Within HSE12, rock-salt AlN is found to have a calculated band gap of 6.54 eV. Measurements on AlN (wurtzite, P63mc) find a band gap of 6.2 eV (298 K). Within PBEsol, the neutral V_Sc defect (site 2 of 3) in Sc3MoN4 (P2/c) (32-atom simulation cell, with respect to the elemental phases) is found to have a formation energy of 5.57 eV. PdAuIn4(101) (P4/mmm) (14.9 Å thick layer) was studied in PBEsol, where its density of states within about 0.2 eV of the Fermi level equals 0.432 states/eV per atom. Sc3Pd2Zn(110) (P4/mmm) (7.0 Å thick layer) was studied in PBEsol, where its work function equals 3.69 eV. Mn3Ir3Co3Pb2Si (Imm2) was studied in PBEsol, where its energy of mixing from MnIrCoPb and MnIrCoSi in the F-43m structure equals -7.048 meV/atom, its Poisson's ratio (Hill average) equals 0.380, its longitudinal speed of sound in a polycrystal equals 4.423 km/s, its transverse speed of sound in a polycrystal equals 1.944 km/s and its elastic Debye temperature equals 271.0 K. The neutral Vac_Ta defect (site 2 of 3) in Ta4NbV3C8 (Pmm2) (32-atom simulation cell, with respect to the elemental phases) was studied in r2SCAN, where its formation energy equals 4.44 eV. Within TASK, MgGeP2 (P-4m2) is found to have a calculated widest gap near the Fermi level of 1.055 eV and a calculated gap between filled and empty levels of 1.055 eV. Experimentally, MgGeP2 (sphalerite, F-43m) has a band gap of 2.0 eV. Within PET-OMAD-S (machine-learned potential), Nb5Ru6Pt (Immm) is found to have a lowest optical phonon at the zone centre (negative if imaginary) of 70.24 cm⁻¹.